Computed values

## Sn2GeZnO4 (Pm), sheet, 1 layer
r²SCAN+rVV10 results
cleaving energy: 0.39 J/m^2

## lutetium titanium nitride LuTiN₂ (P4/mmm), (110)-oriented surface, 4.5-Å-thick slab
MACE-MPA-0 (machine-learned potential) results
specific surface energy: 1.02 J/m^2

## Yb (ytterbium) (Fm-3m), neutral H at an interstitial site, 27-atom simulation cell, with respect to the elemental phases
DFT (PBEsol) results
energy of formation: -0.77 eV

## 1T-SnSSe, free-standing 2D crystal, 2 ML
rev-vdW-DF2 results
remark: doubtful
conduction band minimum below the vacuum level: 5.82 eV

## Be₂CdZnTe₂Se₂ (Cm)
PBE+D3(BJ) results
conduction-band effective mass: 0.16 m0

## Mo₄Se₅S₃ (Cm), free-standing 2D crystal, 1 layer thick
HSE06@PBE results
theoretical bandgap: 1.99 eV

## InB₃N₂P₂ (P2₁/m)
PBE+D3(BJ) results
formation enthalpy: 0.04 eV atom⁻¹

## gallium aluminum arsenide Ga₂AlAs₃ (Cm), neutral Li at an interstitial site, (001)-oriented, in-plane biaxial strain of -1%, supercell size 30 atoms
DFT (PBEsol) results
theoretical widest band gap in the vicinity of the Fermi level: 0.922 eV
theoretical E_gap (HOMO-LUMO): 0.000 eV